Calculated properties

Formula, Space group, Case, Theory, Remark, Result
monoclinic HfO2, "P2_1/c, monoclinic", "oxygen divacancy (V_O–V_O), on the O site with 3 Hf neighbours at a mean 2.08 Å and the O site with 3 Hf neighbours at a mean 2.08 Å, net spin 1 μB at charge +3 and 0 μB at charge +2", r²SCAN, "the pair isn't bound at some charges; the host also self-traps holes; such barriers missed their lab check, and real ones can be far lower", "classical hole-capture energy barrier from the crossing of the configuration-coordinate curves, initial charge +2 1.25 eV; Marcus hole-capture barrier, q = +2 0.74 eV"
amorphous SiO2 surface with 4.1 OH groups per nm², -, "band of the Si-O stretch of OH bonded to Si (the 3rd highest in wavenumber of 3 such; one mode per cell) at the reacting site after the step (O)2Hf(NEtMe)2* + H2O → (O)2Hf(NEtMe)(OH)* + HNEtMe (earlier: Hf(NEtMe)4 binds at O-H and loses NEtMe as HNEtMe, then the grafted group loses NEtMe as HNEtMe to another O-H), 1.5 nm² cell", PBEsol, "such values missed their lab check in r2SCAN+rVV10; one small patch, and a learned potential made the glass; the product may have lower forms", harmonic vibrational frequency 874 1/cm
tungsten substituted for scandium at the coincidence-site-lattice (CSL) interface of Al3Sc(111) and Ru(0001), -, "one solute atom per 0.87 nm², matched at 3:13 surface cells, rotated by 16.1°, Ru strained by 2.7% and 2.7%", RPBE, "the same calculation in r2SCAN missed its lab check; an idealized interface, with no sites tried inside the Ru; the conductor would break within itself first", "Δ(2γ_int) per solute atom in the Rice-Wang model, solute on the Al3Sc fracture surface (negative = embrittling) 0.22 eV"
β-Si3N4(10-10) surface terminated with 4.5 NH2 and 4.5 NH per nm², -, "band of the free N-H stretch of hydrogen-bonded NH2 bonded to Hf and Si (one mode per cell) at the reacting site after the step N-H* + HfCl4 → N-HfCl3* + HCl, 1.3 nm² cell", PBEsol, not checked against measurements; the product may have lower forms, surface-normal component of the infrared intensity per cell 0.5 km/mol
MgAl2O4 spinel, "Fd-3m, cubic", Co at an interstitial site, G0W0 from r2SCAN + r2SCAN relaxation energies, a lower state may be missing; less sure for a partly filled d or f shell; the host's gap may be too narrow; not converged with the cell's size; not checked against measurements, trap level Et − Ev (0/-1) 7.68 eV
amorphous Ga-Zn oxide (Ga:Zn = 1:1), -, "O atom (bonded to 2 Ga and 1 Zn at 1.83 to 2.04 Å), defect-free, quenched sample 7", r²SCAN, such values missed their lab check; a learned potential made the glass, nuclear quadrupole coupling constant C_Q of ¹⁷O 4.47 MHz; η (EFG) 0.46
nitrided GeO2/Ge(001), -, Ge atom (bonded to 3 Ge at 2.53 to 2.64 Å; 0.0 Å from the defect's centre; 0.5 Å into the Ge from the interface) at a Ge dangling bond (backed by three Ge) (charge -1; 0.5 Å into the Ge from the interface) in a stack, PBEsol ΔSCF on HSE06 geometries, atoms' shifts narrowly missed their lab check; one small model of the interface, "ΔBE (Ge 2p, same atom, with defect minus without) -0.77 eV; initial-state Ge 2p binding energy shift relative to the same atom in the defect-free structure -0.69 eV; final-state contribution to the Ge 2p core-level shift relative to the same atom without the defect -0.08 eV"
V_O–2F complex near the interface of a-HfO2 on a-InGaZnO4, -, 2.0 Å into the amorphous InGaZnO4 from interface 2, HISS, one site in one model; not checked against measurements, "energy required to remove 2 F as free atoms, with the charge staying at 0 9.48 eV"
wurtzite GaN, -, "In-vacancy pair (In_Ga–V_Ga), charge -2, spin 1/2, about Cs symmetry, nucleus: Ga with 4 N at 1.85 to 1.99 Å, 3.84 Å from the atom with the most spin, mean of 2 alike", PBEsol on HSE06 geometries, the isotropic part lacks core polarization, "⁶⁹Ga isotropic hyperfine coupling -20.3 MHz; b(⁶⁹Ga) (axial hf term, A∥ = a + 2b) 0.44 MHz"
MgZnSe2, P-4m2, "interstitial Cr, an ordered alloy", r2SCAN+rVV10 with HSE06 band edges, a lower state may be missing; less sure for a partly filled d or f shell; a charge may not be stable; an unsure finite-size correction; the host's gap may be too narrow, trap level Et − Ev (+3/+2) 0.05 eV; trap depth Ec − Et (+3/+2) 2.89 eV
zinc-blende SiGe, -, "Sb-vacancy pair (Sb_Si–V_Si), an ordered alloy, net spin 0 μB at charge +1 and 1 μB at charge 0", HISS, the same atoms are lower as another defect; a lower electronic state was found; the spin is unsure; such values missed their lab check, "emission FWHM at 0 K for electron capture in charge state +1 0.10 eV; spectral width of the emission at T = 0 K (h⁺ capture, initial q = 0) 0.09 eV"
diffusion of the pair of substitutional Ti and a vacancy on Rh sites along the Σ3 (112)[1-10] symmetric tilt grain boundary in CsCl-type RhAl, -, -, PBEsol, not checked against measurements; a path might leave an antisite behind; not relaxed in its magnetic state, "migration energy barrier in the [11-1] direction 3.74 eV; excess migration barrier over bulk for the easiest direction -0.73 eV; migration barrier in the easiest direction minus the bulk's, plus the segregation energy -1.64 eV"
zinc-blende InP, -, "Cd-Si pair (Cd_In–Si_In), charge 0, Cs symmetry, local vibrational mode: the 2nd highest of 8 found about its light atoms", HSE06 at r2SCAN's lattice, further local modes may be missing, harmonic wavenumber for a supercell of 64 lattice sites with single-k-point sampling 418 1/cm
gaseous NbCl5(AsH3), -, name: (arsine)pentachloroniobium, CCSD(T)//ωB97X-D3(BJ), not checked against measurements; DFT may falsely share the charge between the ion's pieces, adiabatic IE to a weakly bound cationic complex of fragments 9.23 eV
hexagonal BN, -, "C atom occupying a N lattice site, net spin 1 μB at charge 0 and 0 μB at charge -1", HISS, such values missed their lab check, "vertical emission energy for radiative capture of an electron by the defect in charge state 0 2.82 eV; vertical absorption energy for exciting an electron from the defect at charge -1 to the conduction band 3.76 eV; Eem^vert (h⁺ capture, initial q = -1) 2.50 eV; vertical valence-band-to-defect transition energy, initial charge 0 3.44 eV"
ZnSe, "F-43m, cubic", "in shear on (111) along [1-10], other stresses relaxed", r²SCAN, -, "min. phonon freq. (35% shear strain, small-supercell q-points, excl. Γ acoustic modes, imaginary if < 0) 1.02 THz"
amorphous indium gallium zinc oxide with an atomic ratio of In:Ga:Zn = 3:2:1, -, "In atom (with a share of the trapped electrons; neighbours O at 2.08, 2.13, 2.16 and 2.19 Å; nearest metal In at 2.90 Å; 4.51 Å from the defect) at interstitial H (charge -1; as a hydroxyl; nearest metals Ga at 2.4 Å, In at 2.5 Å, In at 2.8 Å, In at 3.0 Å and In at 3.6 Å)", LAK ΔSCF on r2SCAN geometries, "not checked against measurements; a learned potential made the glass; it may ionize in a larger cell; metals trap two of the electrons, and in HSE06 such forms are almost never as stable as charge +1; without the cell's charged background, about 0.2 eV higher per unit of positive charge", In 3d core-level shift (CLS) from the mean In binding energy in the pristine film -0.31 eV
the aqueous cleavage of the Si-Si bond of SiF3-Si(SiH3)(GeH3)2 (a cluster model of SiGe) by water, -, "3 further explicit waters, in pure water, an alternative to the lowest path found, associative path", LC-ωPBE-D3(BJ)/SMD//B3LYP-D4, this method missed its lab check, Gibbs free energy of activation ΔG‡ at 25 °C for the greatest climb from the reactants or any previously reached minimum 93.5 kJ/mol
gaseous TeHPh, -, name: hydrido(phenyl)tellurium, G0W0@ωB97X-D3(BJ)//ωB97X-D3(BJ), not checked against measurements, "binding energy of the occupied level numbered 8 from the HOMO, degenerate sets counted once 14.7 eV; binding energy of the occupied level numbered 9 from the HOMO, degenerate sets counted once 15.2 eV; binding energy of the occupied level numbered 10 from the HOMO, degenerate sets counted once 15.6 eV; binding energy of the occupied level numbered 11 from the HOMO, degenerate sets counted once 17.2 eV; binding energy of the occupied level numbered 12 from the HOMO, degenerate sets counted once 18.9 eV; binding energy of the occupied level numbered 13 from the HOMO, degenerate sets counted once 19.8 eV"
gaseous MoCl2(NCMe)2, -, name: bis(acetonitrile)dichloromolybdenum, binary-encounter-Bethe (BEB) theory on G0W0 levels//ωB97X-D3(BJ), not checked against measurements, electron-impact TICS at 8 eV 0.394 Å²; electron-impact TICS at 10 eV 1.53 Å²; electron-impact TICS at 12 eV 4.04 Å²; electron-impact TICS at 15 eV 7.86 Å²; electron-impact TICS at 20 eV 14.0 Å²; electron-impact TICS at 30 eV 22.2 Å²
amorphous indium gallium zinc oxide with an atomic ratio of In:Ga:Zn = 2:3:1, -, "In atom (bonded to 5 O; 3.11 Å from the defect) at interstitial H (charge +1; as a hydroxyl; nearest metals Ga at 2.3 Å, Ga at 2.6 Å, In at 2.6 Å, In at 3.0 Å and Ga at 3.0 Å)", r²SCAN, "such values missed their lab check, which had only other elements; a learned potential made the glass", indium-115 quadrupolar coupling C_Q 167 MHz; η (EFG) 0.73
aqueous [Te(H3SiO4)(OH)3] complex, -, "seesaw, singlet, ligand bound by 1 O, protonated at O ×3; ligand, in any protonation state: silicate", ωB97M-V/SMD//B3LYP-D4 with no outer waters, -, Wiberg bond index between Te and the ligand O atom 0.47; min. Te–O(hydroxo) Wiberg bond order (WBO) 0.62; highest Wiberg bond index (WBI) between Te and a hydroxide ligand 0.76
an extra Ca atom in silicon-rich hydrogenated amorphous silicon nitride (SiN:H) with 13% H, -, "charge 0, mean over cells' lowest sites", PBEsol on r2SCAN geometries, not checked against measurements; the glass is a bond-switching model, solution energy referenced to bulk Ca -1.10 eV; insertion energy relative to an isolated Ca atom -3.21 eV
(CH3)2NNH2 on Ru(0001) with 9.8 preadsorbed NH per nm², -, 1.02 nm² cell, optB88-vdW//rev-vdW-DF2, the same calculation in rev-vdW-DF2 missed its lab check on clean surfaces, adsorption energy ΔE_ads (exothermic negative) -0.75 eV